DFT results

When Ta3WNi4B4 [Pmm2] is calculated with DFT (r2SCAN), the shear modulus G is 166 GPa and the Young's modulus of elasticity is 416 GPa.